[PBEsol ΔSCF on HSE06 geometries] o-Hf₀.₅Zr₀.₅O₂(100) on a-SiO₂, O atom (bonded to 2 Hf at 2.07 to 2.32 Å and 2 Zr at 2.10 to 2.28 Å; 2.5 Å from the defect's centre; 5.4 Å into the orthorhombic Hf0.5Zr0.5O2 from the interface) at an O vacancy (charge 0; 4.5 Å into the orthorhombic Hf0.5Zr0.5O2 from the interface) in a stack (remark: atoms' shifts narrowly missed their lab check; one small model of the interface; the alloy is an ordered stand-in): core-level O 1s binding-energy shift (relative to the same atom without the defect) = 0.04 eV, initial-state part of the O 1s shift (relative to the same atom without the defect) = 0.13 eV, final-state (screening) part of the O 1s shift (relative to the same atom without the defect) = -0.09 eV
[transition-state theory on PBEsol with r2SCAN+rVV10's prefactor] single Ta adatom on the Rh(100) surface (remark: the same calculation in r2SCAN+rVV10 missed its lab check on barriers; the adatom is metastable, as it's lower once it enters or rearranges the surface): rate per path of hopping in the easiest direction (25 °C) = 2e-11 s⁻¹, rate per path of hopping in the easiest direction (100 °C) = 8.4e-07 s⁻¹, rate per path of hopping in the easiest direction (250 °C) = 0.15 s⁻¹, rate per path of hopping in the easiest direction (400 °C) = 130 s⁻¹
[RPBE//r2SCAN+rVV10] hydroxylated monoclinic HfO₂(1̄11), with 2.3 terminal OH and 2.3 bridging OH per nm², reaction O-TiCl3* + H2O → O-TiCl2(OH)* + HCl (co-reactant's ligand exchange; following O-H* + TiCl4 → O-TiCl3* + HCl; the grafted Ti is bonded to two O of the surface), calculated in a cell of 1.31 square nanometers (remark: r2SCAN+rVV10 missed its lab check on barriers; a higher saddle may lie on the way; the barrier may be largely the molecule's release from another site; the path ends above the lowest product, and the step's own rise may be far lower; the saddle covers only part of the step): overall barrier (largest rise from any state to a later one, desorption included) = 1.13 eV
[rev-vdW-DF2] clean Ru(0001), band of the symmetric C-H stretch of CH3 bonded to three Ru (one mode per cell) at the reacting site after the step NMe2* → NMe* + CH3* (earlier: NMe2 is adsorbed alone), cell covering 1.0 square nanometres (remark: not checked against measurements; the product may have lower forms): infrared intensity (per cell, field normal to the surface) = 0.0 km/mol
[r2SCAN+rVV10] Sc- and H-doped o-ZrO₂ (Pca2₁), Sc on 3.12% of cation sites and H on 1.56% of anion sites, fully relaxed Zr₃₁ScO₆₃H supercell, one special quasi-random structure (remark: not checked against measurements): Hill bulk modulus = 210 GPa, Hill shear modulus = 108 GPa
[r2SCAN on HSE06 geometries] 4H-silicon carbide, technetium-for-silicon substitution, 4H polytype, charge +1, spin 1, on the quasi-cubic site of Si, about C3v symmetry, nucleus: C with 3 Si at 1.89 to 1.91 Å and 1 Tc at 1.97 Å, 1.97 Å from the atom with the most spin, mean of 3 alike (remark: in a test radical the isotropic part was over 25% off the all-electron value): isotropic ¹³C hyperfine coupling a = -8.34 MHz, axial ¹³C hyperfine coupling b (A∥ = a + 2b) = -1.12 MHz
[PBEsol ΔSCF on r2SCAN+rVV10 geometries] Si(100)-(2×1), with one OH and one H on each dimer, and every OH on the same side of the row, O atom (in COS; bonded to C, and to Si of the surface) of reacted COS (inserted into a surface Si-Si bond), coverage 0.85 per nm² (remark: its lab check passed, but had no case like this; the surface is metastable, as it has a lower form; other products may be lower): core-level O 1s binding energy (from the vacuum level of the adsorbate-free surface, calibrated to one measured line) = 536.75 eV
[r2SCAN with semicore states] amorphous InGaZnO_x (In/Ga/Zn molar ratio 1/3/2), O atom (bonded to 1 In, 1 Ga and 2 Zn at 1.88 to 2.13 Å), defect-free, melt-quenched sample 6 (remark: such values missed their lab check; a learned potential made the glass): quadrupole coupling C_Q of ¹⁷O = 1.85 MHz
[RPBE on r2SCAN+rVV10 geometries] a shorted capacitor of wurtzite Al0.86B0.14N (0001) between Mo(111) electrodes, 8 cation planes thick, ordered alloy with zigzag chains of the rarer cation, bcc Mo strained to fit the film, abrupt single-domain model (remark: the same calculation in HSE06 missed its lab check): electron barrier (interface that the polarization points away from) = 2.79 eV, electron barrier (interface that the polarization points toward) = 2.07 eV, hole barrier (interface that the polarization points away from) = 1.69 eV, hole barrier (interface that the polarization points toward) = 2.41 eV
[r2SCAN+rVV10] NH₂/H-terminated AlN(101̄0) (one NH₂ on each surface Al, one H on each surface N), band of the C-C stretch of CH3 bonded to C (mixed with the N-C stretch of CH2 bonded to C and N; rock of CH3 bonded to C; the lower in wavenumber of 2 such; 3 modes per cell) at the reacting site after the step N-H* + Hf(NEtMe)4 → N-Hf(NEtMe)3* + HNEtMe, cell covering 0.9 square nanometres (remark: noisy force constants; the product may have lower forms): harmonic wavenumber (intensity-weighted mean) = 886 cm-1, harmonic wavenumber with D in place of H = 729 cm-1
[r2SCAN+rVV10] amorphous Na2Si2O5, reaction Na-O + H2 → Na-H + H-O of one molecule with one Na-O bond, at one 2.41 Å bond picked for a low transition state, with the attacked Na bonded to 4 O, and the leaving O to 1 Si and 4 Na at angles of 76°, 89°, 112° and 137° to the bond, before the molecule comes (remark: a learned potential made the glass): Bader charge of the attacked Na = 0.88 e, Bader charge of the leaving O = -1.63 e
[HSE06 on r2SCAN+rVV10 geometries] tetragonal Hf₀.₅Zr₀.₅O₂:Al,W (P42/nmc, 12.5% Al and 6.25% W relative to all cations), fully relaxed Hf₁₃Zr₁₃Al₄W₂O₆₄ supercell, one special quasi-random structure (remark: the same calculation in r2SCAN+rVV10 missed its lab check; the tetragonal cell is distorted, and is tetragonal only on average): energy relative to the polar Pca21 phase = -51.7 meV per formula unit
[PBEsol on HSE06 geometries] rock-salt magnesia, pair made of a sodium-for-magnesium substitution and a magnesium-site vacancy, charge -1, spin 1, about C2v symmetry, nucleus: Na with 6 O at 2.21 to 2.25 Å, part of the defect, 2.25 Å from the atom with the most spin (remark: the isotropic part lacks core polarization): isotropic ²³Na hyperfine coupling a = -3.94 MHz, axial ²³Na hyperfine coupling b (A∥ = a + 2b) = -0.42 MHz
[HSE06 on r2SCAN geometries] MgZnO₂ (Pmc21) with 12.5% of the Zn sites occupied by Ce (2.6×10²¹ cm⁻³), ordered-alloy model without spin-orbit coupling, periodic arrangement of neutral dopant atoms, undoped bulk r2SCAN cell dimensions (remark: not checked against measurements): calculated band gap of the undoped host = 3.845 eV
[r2SCAN meta-GGA] c-indium(III) oxide, osmium-for-indium substitution, In site, CN = 6 (O), d_avg = 2.19 Å, M = 2 μB (q = +3), 3 μB (q = +2), metastable at q = +2: mass-weighted displacement ΔQ between the charge states (+3/+2) = 2.30 amu^½ Å, largest displacement of an atom between the charge states (+3/+2) = 0.13 Å
[HSE06 hybrid DFT] monoclinic gallium(III) oxide, pair made of a fluorine-for-oxygen substitution and a titanium-for-gallium substitution, charge +1, spin 1/2, on the O site with 3 Ga at a mean 1.91 Å and the Ga site with 6 O at a mean 2.00 Å, about C1 symmetry, nucleus: F with 1 Ga at 1.93 Å and 1 Ti at 2.14 Å, part of the defect, 2.14 Å from the atom with the most spin (remark: in a test radical the isotropic part was over 25% off the all-electron value): principal ¹⁹F hyperfine value (smallest in size) = -15.8 MHz, principal ¹⁹F hyperfine value (middle in size) = -19.0 MHz, principal ¹⁹F hyperfine value (largest in size) = 20.1 MHz, core-polarization part of the isotropic ¹⁹F hyperfine coupling = -2.77 MHz
[HSE06 hybrid DFT] θ-aluminum oxide in C2/m, pair made of a magnesium-for-aluminum substitution and an oxygen-site vacancy, lowest-energy structure taken separately for each charge (remark: not checked against measurements): relaxation volume (charge -1, Fermi level at the valence band top) = 2.6 Å³, relaxation volume (charge -1, Fermi level at the conduction band bottom) = -4.7 Å³, slope of the formation energy with tensile biaxial strain in the (001) plane (charge -1, Fermi level at the valence band top) = -31 meV/%, slope of the formation energy with tensile strain under uniaxial stress along [100] (charge -1, Fermi level at the valence band top) = -25 meV/%
[r2SCAN meta-GGA] a Ga dangling bond (backed by three N) near the interface of SiO2 on the polar faces of Al0.25Ga0.75N, 0.6 Å into the Al0.25Ga0.75N from interface 1, the metal face, (0001), of Al0.25Ga0.75N against SiO2, total charge 0, reaction: among the atoms of Ga• + HF, a step that breaks F-H and forms Al-F and O-H (remark: one path at one site in one model; an end point may not be fully relaxed; the path dips below its end; not checked against measurements): energy of the final state relative to the neutral dangling bond alone and HF in the gas = -1.71 eV
[rev-vdW-DF2] Ti(CH3NCH2)(N(CH3)2)2Cp adsorbed on Si-terminated TiSi(210) (axes b < c < a) (remark: some starts fell apart, so it may be short-lived): net Bader charge on the adsorbate = -0.53 e, work function change on adsorption (one adsorbate per 1.95 nm²) = -0.91 eV
[r2SCAN+rVV10] hydroxylated wurtzite ZnO(0001), with 5.6 bridging OH per nm², S atom (bonded to 2 H, and to Zn of the surface) of intact adsorbed H2S, coverage 0.92 per nm² (remark: the slab has an unscreened polarization field; at best metastable, as a reacted form is lower; a bond of the surface opens): bond length S-H = 1.35 Å, bond length S-Zn (to the surface) = 2.49 Å, height above the adsorbate-free surface's top heavy atom = 1.1 Å
[r2SCAN ΔSCF on r2SCAN+rVV10 geometries] clean Al(111), surface Al atom (bonded to 4 Al, and to 2 N of the adsorbate; 0.5 Å above the adsorbate-free surface's top heavy atom) beside the adsorbed product of the step N2H4 → NH2* + NH2* (N2H4 dissociates at its N-N bond), adsorption density 0.91 nm⁻² (remark: its lab check passed, but had no case like this; the product may have lower forms): core-level Al 2p3/2 binding energy (from the Fermi level, calibrated to one measured line) = 73.51 eV, core-level Al 2p3/2 binding-energy shift (relative to the substrate's own line) = 0.86 eV, initial-state part of the Al 2p3/2 shift (relative to the substrate's own line) = 0.73 eV, final-state (screening) part of the Al 2p3/2 shift (relative to the substrate's own line) = 0.13 eV
[ωB97M-V//r2SCAN+rVV10] α-quartz SiO2(0001) with 9.7 geminal silanols per nm², etch step (*O)2SiF2 + HF(g) + NH3(g) → (*O)SiF3 + *OH + NH3(g) (HF breaking the Si-O back bond, with NH3 as the proton's relay), 1.44 nm² cell (remark: r2SCAN+rVV10 missed its lab check on barriers; a barrierless path may exist; a better way to the gas may need less; a higher saddle may lie on the way; the saddle covers only a later part of the step): overall barrier (largest rise from any state to a later one, desorption included) = 1.33 eV
[HSE06 hybrid DFT] beta-silicon nitride in P6₃/m, pair made of an aluminum-for-silicon substitution and an oxygen-for-nitrogen substitution, 3-fold Si-coordinated N site, mean distance 1.73 Å, total magnetic moment 0 μB for q = 0 and 1 μB for q = -1 (remark: one charge is never the lowest (negative U)): mass-weighted displacement ΔQ between the charge states (0/-1) = 5.93 amu^½ Å, largest displacement of an atom between the charge states (0/-1) = 1.07 Å
[G0W0@ωB97X-D3(BJ)//ωB97X-D3(BJ)] gaseous SbH2Et, name: ethyldihydridoantimony (remark: not checked against measurements): binding energy of occupied level 8 (counted from the highest, with levels of like energy grouped) = 17.8 eV, binding energy of occupied level 9 (counted from the highest, with levels of like energy grouped) = 20.5 eV, binding energy of occupied level 10 (counted from the highest, with levels of like energy grouped) = 24.3 eV